Simulation summary

formula; space group; case; functional; remark; result
regular Si-Si bond near the SiO₂/Si₀.₇₅Ge₀.₂₅(001) interface with Si₀.₇₅Ge₀.₂₅ strained to Si; -; 1.6 Å into the Si0.75Ge0.25 from interface 1, total charge 0, reaction: among the atoms of Si-Si + H2O, a step that breaks Si-Si and O-H and forms Si-O, Si-H and Si-O; RPBE; "one path at one site in one model; not checked against measurements"; "initial-state energy on the reaction path, measured from the bare neutral site and isolated H₂O 0.37 eV; ΔEFS vs. neutral site + H₂O(g) 0.79 eV"
Cu_3/m-ZrO₂(-111) (clean surface); -; before reaction with the surface; PBEsol; the same calculation in r2SCAN+rVV10 missed its lab check; energy of the heaped or upright form less the flat-lying form 0.33 eV
amorphous indium gallium zinc oxide with an atomic ratio of In:Ga:Zn = 2:1:2; -; "Zn atom (neighbours O at 1.86, 1.90 and 1.97 Å; nearest metal Ga at 2.83 Å; 2.01 Å from the defect) at an O vacancy (charge +1; the missing O was bonded to 1 In, 1 Ga and 1 Zn; nearest metals Ga at 1.7 Å, Zn at 2.0 Å, In at 2.1 Å, In at 3.3 Å and Zn at 3.4 Å)"; LAK on r2SCAN geometries; "a learned potential made the glass; the structure isn't a minimum in HSE06; this form is never the stable one in HSE06"; "s-channel spin population in the atom's projector augmented-wave sphere 0.003 electrons; atomic p spin population (PAW sphere) 0.027 electrons; d contribution to the atomic spin moment inside the PAW sphere 0.023 electrons"
B-doped wurtzite AlN with B on 2.08% of cation sites; -; σ = 0, single SQS configuration, Al₄₇BN₄₈; HSE06; not checked against measurements; "cell length a 3.094 Å; cell length c 4.951 Å"
[BF₂(OH)₂]⁻ + HF = [BF₃(OH)]⁻ + H₂O (aqueous); -; -; LC-ωPBE-D3(BJ)/SMD//B3LYP-D4 with no outer waters; not checked against measurements, and ωB97M-V/SMD's mean absolute error on binding constants is 8.1 log units; common logarithm of the reaction equilibrium constant at 25 °C 8.6
gas-phase dissociative electron attachment e⁻ + Ir(EtCp)(C2H4)2 → Ir(C2H4)2 + EtCp⁻; -; -; B2GP-PLYP-D3(BJ)//ωB97X-D3(BJ); not checked against measurements; thermochemical threshold Eth(0 K) 2.38 eV
amorphous InGaZnO₄ with a low mass density of 4.75 g cm⁻³; -; O atom (neighbours Zn at 1.90 Å (which has 5 O), In at 2.01 Å (4 O), In at 2.03 Å (5 O)), pristine, quenched model 2, 1 eV broadening, energies calibrated against the measured ZnO peak; LAK with a full core hole on r2SCAN geometries; "not checked against measurements; a learned potential made the glass"; "O K-edge XANES peak height (absolute cross section, peak 1 of 3) 1.01 Mb; cross section at the 2nd of 3 maxima in the O K-edge NEXAFS 0.67 Mb; O K-edge XANES peak cross-section (peak 3 of 3) 0.69 Mb"
nonpolar layered hexagonal AlN in which the layers are held flat and scandium substitutes for 25% of all cations while occupying only alternate basal layers; -; σ = 0, Al₃₆Sc₁₂N₄₈ supercell; r2SCAN+rVV10; not checked against measurements; energy referenced to the wurtzite polymorph 130.5 meV per formula unit
adlayer of CH on the Si-terminated (111) surface of NiSi₂; -; surface cell area 1.15 nm²; r2SCAN+rVV10//rev-vdW-DF2; "not checked against measurements; the surface itself rearranges"; "integral formation energy per adsorbate at 5.2 nm⁻², CH₄(g)/H₂(g) references 1.73 eV; integral formation energy per adsorbate at 9.5 nm⁻², CH₄(g)/H₂(g) references 1.76 eV; integral formation energy per adsorbate at 10.4 nm⁻², CH₄(g)/H₂(g) references 1.81 eV"
TiF₃/C49-TiSi₂(021) (Si-terminated, a < c < b); -; -; rev-vdW-DF2; "this method missed its lab check on binding energies; the surface itself rearranges"; "harmonic Gibbs free energy of adsorption at 10 Pa and 200 °C -0.95 eV; harmonic Gibbs free energy of adsorption at 10 Pa and 300 °C -0.67 eV; harmonic Gibbs free energy of adsorption at 10 Pa and 400 °C -0.39 eV"
low-quartz SiO₂ (0001) surface covered with geminal silanols at 9.7 OH groups per nm²; -; etch step (*O)2SiF2 + HBr(g) → (*O)SiBrF2 + *OH (HBr breaking the Si-O back bond), 1.44 nm² surface cell; transition-state theory on HSE06-D3(BJ)//r2SCAN+rVV10 with a ωB97M-V cluster correction; r2SCAN+rVV10 missed its lab check on barriers; "decadic logarithm of the barrier-crossing frequency per vacant site in s⁻¹ from the gas at 1 Torr and 25 °C -22.5; decadic logarithm of the barrier-crossing frequency per vacant site in s⁻¹ from the gas at 1 Torr and 250 °C -12.2; decadic logarithm of the barrier-crossing frequency per vacant site in s⁻¹ from the gas at 1 Torr and 600 °C -6.6; log10 of the rate constant in s⁻¹ for reaction from the adsorbed state at 25 °C -20.4; log10 of the rate constant in s⁻¹ for reaction from the adsorbed state at 250 °C -6.7; log10 of the rate constant in s⁻¹ for reaction from the adsorbed state at 600 °C 0.6"
zinc-blende-type AlN alloyed with Zn and Zr at cation fractions of 25% and 25%, respectively; -; σ = 0, single SQS configuration, Al₂₄Zn₁₂Zr₁₂N₄₈; r2SCAN+rVV10; not checked against measurements; energy referenced to the wurtzite polymorph 61.9 meV per formula unit
Si₀.₅Ge₀.₅(100)(2×1) with one Cl per dimer atom; -; "etch step (*Si)2GeCl2 + Cl2(g) → (*Si)GeCl3 + *SiCl (Cl2 breaking the Ge-Si back bond; once the site has reacted with 1 Cl2), initial bond lengths at one Ge site: Ge–Cl 2.14 and 2.24 Å, Ge–Si 2.37 and 2.46 Å, cell area 1.22 nm²"; HSE06-D3(BJ)//r2SCAN+rVV10 with a ωB97M-V cluster correction; "not checked against measurements; includes the strain of a crowded layer; one random arrangement of the alloy"; "ΔE_ads before reaction (negative if bound) -0.22 eV; E(product) − E(separated reactants) -2.51 eV"
amorphous HfO2 with 6.7 OH per nm²; -; "reaction O-H* + Hf(MeCp)2Me2 → O-Hf(MeCp)Me2* + MeCpH (Hf(MeCp)2Me2 = dimethylbis(methylcyclopentadienyl)hafnium) at a full inhibitor layer of bis(dimethylamino)dimethylsilane (bound by SiMe2(NMe2)2 + H* → SiC4H12N* + C2H7N; 1.7 per nm²), less one molecule per cell,, 1.19 nm² cell"; ωB97M-V//r2SCAN+rVV10; "not checked against measurements; an unconfirmed saddle; one patch of a glass that a learned potential made"; "apparent activation energy relative to the separated reactants 1.30 eV; ETS − EIS, with the adsorbed state as initial state (IS) 2.74 eV; ETS(inhibited) − ETS(uninhibited), each at its best site 1.20 eV"
gas-phase reaction P(nPr)Cl2 → PCl2 + nPr; -; -; a collision-limit estimate on ωB97M(2)//PBE0-D3(BJ); not checked against measurements; "log10 of the upper limit to the high-pressure-limit rate constant (s⁻¹) at 200 °C -12.8; log10 of the upper limit to the high-pressure-limit rate constant (s⁻¹) at 300 °C -7.1; log10 of the upper limit to the high-pressure-limit rate constant (s⁻¹) at 400 °C -3.1"
PtHg; P4/mmm, tetragonal; r2SCAN-relaxed structure; HSE06 + Boltzmann transport with a constant relaxation time; "the same calculation in r2SCAN missed its lab check on Hall coefficients for a constant mean free path; the mean Hall coefficient's sign depends on the scattering that is assumed"; "ordinary low-field Hall coefficient RH for B ∥ a at 295 K (negative for electrons) -0.434 ×10⁻¹⁰ m³/C; low-field ordinary Hall coefficient RH at 295 K for B ∥ c 1.23 ×10⁻¹⁰ m³/C; direction-averaged ordinary low-field Hall coefficient RH at 295 K (negative for electrons) 0.121 ×10⁻¹⁰ m³/C"
a free-standing (011) film of 8 cation layers cut from polar orthorhombic (Pca21) Hf0.5Zr0.5O2; -; polar axis c, Hf and Zr in alternate planes, with 1 × (O replaced by 2 F) on each face per 37 Å² cell, faces named by its polarization as cut; one-shot HSE06 on r2SCAN+rVV10 orbitals and geometries; not checked against measurements; E(parent bulk) − E(monoclinic P21/c bulk) 66.1 meV per cation
the aqueous conversion of [Cu(C4H4O6)(H2O)2]⁻ (seesaw, singlet, ligand bound by 2 alcohol OH, protonated at coordinated alcohol O ×2) to [Cu(C4H4O6)(H2O)2]⁻ (trigonal planar, singlet, ligand bound by 1 carboxyl O, protonated at alcohol O ×2); -; ligand, in any protonation state: L-tartrate; ωB97M-V/SMD//B3LYP-D4 with 12 explicit outer waters and a learned potential's vibrations; "not checked against measurements; unsure by about 10 kJ/mol"; standard ΔG at 25 °C 3.0 kJ mol⁻¹
the aqueous cleavage of the B-O bond of B(OH)2-OB(OH)2 (a cluster model of B2O3) by H3PO4; -; 3 further explicit waters, etchant at 1 mol/L, associative path; ωB97M-V/C-PCM//B3LYP-D4; "this method missed its lab check; in ωB97M-V/SMD it lies below a neighboring minimum, so is no barrier from that side"; ΔG of TS2 vs. separated reactants (H transfer, 25 °C) 44.7 kJ mol⁻¹
wurtzite AlN; -; substitutional Mg on the Al site, charge 0, spin 1/2, about C3v symmetry, nucleus: Al with 4 N at 1.89 to 1.90 Å, 2.87 Å from the atom with the most spin; PBEsol on HSE06 geometries; "rough, as it's sensitive to the k-mesh; the isotropic part lacks core polarization"; "isotropic component of the aluminum-27 hyperfine interaction 3.39 MHz; axial hyperfine coupling constant b of ²⁷Al with A∥ = a + 2b 0.34 MHz"
HfO₂ (Pca2₁) doped with C at 3.12% of the cation sublattice; -; fully relaxed, one Hf₃₁CO₆₄ special quasirandom structure (SQS), single-domain, x_1 along the long axis and x_3 along P, with P referenced to fluorite; HSE06; not checked against measurements; "piezoelectric tensor component e33 -0.99 C/m2; piezoelectric tensor component e31 -1.72 C/m2; piezoelectric tensor component e32 -1.28 C/m2; piezoelectric tensor component e15 -0.30 C/m2; piezoelectric tensor component e24 0.43 C/m2"
transition state of the gas-phase reaction Mo(MeCp)(CO)2(NO) + Si(OH)(NH2)3 → Mo(OSi(NH2)3)(CO)2(NO) + MeCpH; -; "singlet path; second reactant: a molecular model of a silanol on nitride; surface modeled: silicon nitride; MeCpH: 1-methylcyclopentadiene"; ωB97X-D3(BJ); another of the model's groups binds in the highest saddle, which may lie too low; "length of the developing hydrogen–carbon bond 1.42 Å; Mayer bond order (MBO) of the H–C bond being formed 0.47"
CsCl-type IrAl(110) / NaCl-type TiN(111) (7 atomic planes, Ti-terminated) / CsCl-type IrAl(110) junction; -; bottom layer first, near-coincidence cell with 6, 10 and 6 surface unit cells, strain no more than 1.3%, twist angles between neighbouring crystals' close-packed directions θ1 = 19°, θ2 = 19°; r2SCAN; "this method missed its lab check; an idealized interface"; work of adhesion between the TiN and the upper IrAl 4.17 J/m^2
Cu_Co at the Σ11 (113)[1-10] symmetric tilt grain boundary in CaF2-type CoSi₂; -; 1 solute atom per 0.94 nm²; PBEsol; "not checked against measurements; the fracture surfaces are metastable"; Rice-Wang embrittlement energy per solute atom, signed negative for embrittlers and positive for cohesion enhancers, solute at its lowest-energy site on either fracture surface -0.99 eV